Computed values

AlF3 (space group P6/mmm) | r²SCAN+rVV10 | lowest zone-centre optical mode frequency 149 1/cm | highest zone-centre vibrational frequency including the LO shift 813 1/cm
BiF3 (space group R-3, #148) | r²SCAN+rVV10 | lowest zone-centre optical mode frequency 97 1/cm | highest zone-centre vibrational frequency including the LO shift 489 1/cm | smallest principal static dielectric constant 5.95
LiCaSb (space group F-43m) | r²SCAN+rVV10 | lowest zone-centre optical mode frequency 188 1/cm | highest zone-centre vibrational frequency including the LO shift 268 1/cm
K2PdCl4 (space group P4/mmm, #123) | r²SCAN+rVV10 | lowest zone-centre optical mode frequency 87 1/cm | highest zone-centre vibrational frequency including the LO shift 338 1/cm
half-Heusler LiMgBi | r²SCAN+rVV10 | lowest zone-centre optical mode frequency 204 1/cm | highest zone-centre vibrational frequency including the LO shift 279 1/cm
RuOsGe3 (space group P-4c2, #116) | r²SCAN+rVV10 | lowest zone-centre optical mode frequency -18 1/cm | highest zone-centre vibrational frequency including the LO shift 354 1/cm
SnP2S6 (space group C2, #5) | r²SCAN+rVV10 | lowest zone-centre optical mode frequency 12 1/cm | highest zone-centre vibrational frequency including the LO shift 605 1/cm
IrReAs2Te2 (space group P21) | r²SCAN+rVV10 | lowest zone-centre optical mode frequency 87 1/cm | highest zone-centre vibrational frequency including the LO shift 264 1/cm
HgGaBSe4 (space group Pc, #7) | r²SCAN+rVV10 | lowest zone-centre optical mode frequency 37 1/cm | highest zone-centre vibrational frequency including the LO shift 604 1/cm
CsScS2 (space group P63/mmc, #194) | r²SCAN+rVV10 | lowest zone-centre optical mode frequency 51 1/cm | highest zone-centre vibrational frequency including the LO shift 369 1/cm
HgAlS2 (space group Pbam, #55) | r²SCAN+rVV10 | lowest zone-centre optical mode frequency 13 1/cm | highest zone-centre vibrational frequency including the LO shift 533 1/cm
LaBiO2Cl2 (space group P4/nmm, #129) | r²SCAN+D4 | lowest zone-centre optical mode frequency 19 1/cm | highest zone-centre vibrational frequency including the LO shift 536 1/cm